Task: estimate the HSE06 + SOC result for electrons in SrCaYBiO6 in P-1.
Answer: largest ratio of power factor to scattering time at 300 K with a thermopower of at least 100 μV/K in magnitude 7.3 ×10¹⁰ W/(m K² s)

Q: What does r2SCAN + SOC give for electron carriers in KPb₂Br₅ in I4/mcm, No. 140?
A: The peak thermoelectric power factor per relaxation time at 300 K is 6.4 ×10¹⁰ W/(m K² s), the peak thermoelectric power factor per relaxation time at 600 K is 13 ×10¹⁰ W/(m K² s) and the peak thermoelectric power factor per relaxation time at 900 K is 18 ×10¹⁰ W/(m K² s).

Task: estimate the r2SCAN + SOC result for free holes in ordered Mg₀.₅Hg₀.₅Se in R3m, No. 160 (remark: The undoped crystal's own electrons and holes change the coefficient by 10 μV/K or more up to 10¹⁸ per cm³ at 600 K and up to 10¹⁹ at 900 K, and the second set's often at heavier doping and lower temperature too. Those values, of which some even have their sign reversed, hang on the gap, and on giving electrons and holes the same relaxation time. r2SCAN usually makes a gap too narrow. HSE06 gives these bands a gap of 1.00 eV).
Answer: peak thermoelectric power factor per relaxation time at 300 K 7.2 ×10¹⁰ W/(m K² s), peak thermoelectric power factor per relaxation time at 600 K 21 ×10¹⁰ W/(m K² s) and peak thermoelectric power factor per relaxation time at 900 K 38 ×10¹⁰ W/(m K² s)

Q: What does r2SCAN + SOC give for holes in K2GeF6 in P-3m1 (remark: The holes are so heavy that they may hop rather than move in bands, which the calculation assumes)?
A: The peak thermoelectric power factor per relaxation time at 300 K is 15 ×10¹⁰ W/(m K² s), the peak thermoelectric power factor per relaxation time at 600 K is 15 ×10¹⁰ W/(m K² s) and the peak thermoelectric power factor per relaxation time at 900 K is 14 ×10¹⁰ W/(m K² s).

Q: What does r2SCAN + SOC give for electron carriers in ordered ZnSnSb₁.₅As₀.₅ in C2, No. 5 (remark: The undoped crystal's own electrons and holes change the coefficient by 10 μV/K or more up to 10¹⁸ per cm³ at 300 K, up to 10¹⁹ at 600 K and up to 10¹⁹ at 900 K, and the second set's often at heavier doping and lower temperature too. Those values hang on the gap, and on giving electrons and holes the same relaxation time. r2SCAN usually makes a gap too narrow. HSE06 gives these bands a gap of 0.35 eV)?
A: The peak thermoelectric power factor per relaxation time at 300 K is 5.4 ×10¹⁰ W/(m K² s), the peak thermoelectric power factor per relaxation time at 600 K is 22 ×10¹⁰ W/(m K² s) and the peak thermoelectric power factor per relaxation time at 900 K is 46 ×10¹⁰ W/(m K² s).

Task: estimate the r2SCAN + SOC result for free holes in La₅O₂NS₄ in C2/m, No. 12.
Answer: peak thermoelectric power factor per relaxation time at 300 K 5.7 ×10¹⁰ W/(m K² s), peak thermoelectric power factor per relaxation time at 600 K 7.3 ×10¹⁰ W/(m K² s) and peak thermoelectric power factor per relaxation time at 900 K 7.9 ×10¹⁰ W/(m K² s)

Q: What does HSE06 + SOC give for free holes in YAg₃S₃ in R3̄, No. 148?
A: The peak thermoelectric power factor per relaxation time at 300 K is 23 ×10¹⁰ W/(m K² s), the peak thermoelectric power factor per relaxation time at 600 K is 38 ×10¹⁰ W/(m K² s) and the peak thermoelectric power factor per relaxation time at 900 K is 43 ×10¹⁰ W/(m K² s).

Q: What does HSE06 + SOC give for free holes in NaAlF₄ (sodium aluminum tetrafluoride) in Cmcm, No. 63?
A: The peak thermoelectric power factor per relaxation time at 300 K is 20 ×10¹⁰ W/(m K² s), the peak thermoelectric power factor per relaxation time at 600 K is 33 ×10¹⁰ W/(m K² s) and the peak thermoelectric power factor per relaxation time at 900 K is 41 ×10¹⁰ W/(m K² s).

Q: What does r2SCAN + SOC give for electron carriers in K₃Ag₃As₂ in R3̄m, No. 166?
A: The peak thermoelectric power factor per relaxation time at 300 K is 9.7 ×10¹⁰ W/(m K² s), the peak thermoelectric power factor per relaxation time at 600 K is 31 ×10¹⁰ W/(m K² s) and the peak thermoelectric power factor per relaxation time at 900 K is 53 ×10¹⁰ W/(m K² s).

Q: What does r2SCAN + SOC give for holes in In(NO3)3 in Cc (remark: The holes are so heavy that they may hop rather than move in bands, which the calculation assumes)?
A: The peak thermoelectric power factor per relaxation time at 300 K is 6.4 ×10¹⁰ W/(m K² s), the peak thermoelectric power factor per relaxation time at 600 K is 5.1 ×10¹⁰ W/(m K² s) and the peak thermoelectric power factor per relaxation time at 900 K is 4.4 ×10¹⁰ W/(m K² s).

Q: What does r2SCAN + SOC give for electron carriers in InO (indium(II) oxide) in I4/mmm, No. 139?
A: The peak thermoelectric power factor per relaxation time at 300 K is 1.9 ×10¹⁰ W/(m K² s), the peak thermoelectric power factor per relaxation time at 600 K is 5.2 ×10¹⁰ W/(m K² s) and the peak thermoelectric power factor per relaxation time at 900 K is 9.3 ×10¹⁰ W/(m K² s).

Q: What does r2SCAN + SOC give for electrons in Zr2NiP2 in P63/mmc (remark: The undoped crystal's own electrons and holes change the coefficient by 10 μV/K or more up to 10²¹ per cm³ at 300 K, up to 10²¹ at 600 K and up to 10²¹ at 900 K, and the second set's often at heavier doping and lower temperature too. Those values hang on the overlap, and on giving electrons and holes the same relaxation time. r2SCAN can close a real gap. HSE06 gives these bands no gap)?
A: The peak thermoelectric power factor per relaxation time at 300 K is 5.8 ×10¹⁰ W/(m K² s), the peak thermoelectric power factor per relaxation time at 600 K is 17 ×10¹⁰ W/(m K² s) and the peak thermoelectric power factor per relaxation time at 900 K is 27 ×10¹⁰ W/(m K² s).

Q: What does r2SCAN + SOC give for electron carriers in Ag₂VO₂(PO₄) (SVPO) in C2/m, No. 12 (remark: The electrons are so heavy that they may hop rather than move in bands, which the calculation assumes)?
A: The peak thermoelectric power factor per relaxation time at 300 K is 13 ×10¹⁰ W/(m K² s), the peak thermoelectric power factor per relaxation time at 600 K is 19 ×10¹⁰ W/(m K² s) and the peak thermoelectric power factor per relaxation time at 900 K is 20 ×10¹⁰ W/(m K² s).

Q: What does HSE06 + SOC give for electron carriers in Li₃PS₄ (lithium tetrathiophosphate) in Pmn2₁, No. 31?
A: The peak thermoelectric power factor per relaxation time at 300 K is 15 ×10¹⁰ W/(m K² s), the peak thermoelectric power factor per relaxation time at 600 K is 31 ×10¹⁰ W/(m K² s) and the peak thermoelectric power factor per relaxation time at 900 K is 42 ×10¹⁰ W/(m K² s).

Task: estimate the r2SCAN + SOC result for electron carriers in SrCaGe in Pnma, No. 62 (remark: The undoped crystal's own electrons and holes change the coefficient by 10 μV/K or more up to 10¹⁸ per cm³ at 900 K, and the second set's often at heavier doping and lower temperature too. Those values hang on the gap, and on giving electrons and holes the same relaxation time. r2SCAN usually makes a gap too narrow. HSE06 gives these bands a gap of 0.86 eV).
Answer: largest ratio of power factor to scattering time at 300 K with a thermopower of at least 100 μV/K in magnitude 3.2 ×10¹⁰ W/(m K² s) and largest ratio of power factor to scattering time at 600 K with a thermopower of at least 100 μV/K in magnitude 11 ×10¹⁰ W/(m K² s)

Task: estimate the r2SCAN + SOC result for free holes in Sr₂LaBiO₆ in R3̄, No. 148.
Answer: peak thermoelectric power factor per relaxation time at 300 K 24 ×10¹⁰ W/(m K² s), peak thermoelectric power factor per relaxation time at 600 K 34 ×10¹⁰ W/(m K² s) and peak thermoelectric power factor per relaxation time at 900 K 37 ×10¹⁰ W/(m K² s)

Q: What does HSE06 + SOC give for holes in Ba2CaIn2O6 in I4/mmm?
A: The peak thermoelectric power factor per relaxation time at 300 K is 6.7 ×10¹⁰ W/(m K² s), the peak thermoelectric power factor per relaxation time at 600 K is 18 ×10¹⁰ W/(m K² s) and the peak thermoelectric power factor per relaxation time at 900 K is 31 ×10¹⁰ W/(m K² s).

Task: estimate the r2SCAN + SOC result for electron carriers in La₂Zr₂O₅S₂ in I4/mmm, No. 139.
Answer: largest ratio of power factor to scattering time at 600 K with a thermopower of at least 100 μV/K in magnitude 10 ×10¹⁰ W/(m K² s) and largest ratio of power factor to scattering time at 900 K with a thermopower of at least 100 μV/K in magnitude 23 ×10¹⁰ W/(m K² s)

Task: estimate the r2SCAN + SOC result for holes in Ag2AsPSe4 in P1.
Answer: peak thermoelectric power factor per relaxation time at 300 K 22 ×10¹⁰ W/(m K² s), peak thermoelectric power factor per relaxation time at 600 K 45 ×10¹⁰ W/(m K² s) and peak thermoelectric power factor per relaxation time at 900 K 58 ×10¹⁰ W/(m K² s)

Task: estimate the r2SCAN + SOC result for free holes in LaLuO₃ (lanthanum lutetium oxide) in R3̄, No. 148.
Answer: peak thermoelectric power factor per relaxation time at 300 K 17 ×10¹⁰ W/(m K² s), peak thermoelectric power factor per relaxation time at 600 K 17 ×10¹⁰ W/(m K² s) and peak thermoelectric power factor per relaxation time at 900 K 15 ×10¹⁰ W/(m K² s)

Task: estimate the HSE06 + SOC result for free holes in TlIO₄ (thallium metaperiodate) in I4₁/a, No. 88.
Answer: peak thermoelectric power factor per relaxation time at 300 K 17 ×10¹⁰ W/(m K² s), peak thermoelectric power factor per relaxation time at 600 K 31 ×10¹⁰ W/(m K² s) and peak thermoelectric power factor per relaxation time at 900 K 39 ×10¹⁰ W/(m K² s)

Task: estimate the HSE06 + SOC result for free holes in Bi₂OS₂ in Cmc2₁, No. 36.
Answer: peak thermoelectric power factor per relaxation time at 300 K 6.5 ×10¹⁰ W/(m K² s), peak thermoelectric power factor per relaxation time at 600 K 17 ×10¹⁰ W/(m K² s) and peak thermoelectric power factor per relaxation time at 900 K 26 ×10¹⁰ W/(m K² s)

Task: estimate the HSE06 + SOC result for free holes in Ba₅As₂O₂ in Ima2, No. 46.
Answer: peak thermoelectric power factor per relaxation time at 300 K 11 ×10¹⁰ W/(m K² s), peak thermoelectric power factor per relaxation time at 600 K 16 ×10¹⁰ W/(m K² s) and peak thermoelectric power factor per relaxation time at 900 K 19 ×10¹⁰ W/(m K² s)

Q: What does r2SCAN + SOC give for electrons in LaSF in P4/nmm?
A: The peak thermoelectric power factor per relaxation time at 300 K is 3.3 ×10¹⁰ W/(m K² s), the peak thermoelectric power factor per relaxation time at 600 K is 9.2 ×10¹⁰ W/(m K² s) and the peak thermoelectric power factor per relaxation time at 900 K is 16 ×10¹⁰ W/(m K² s).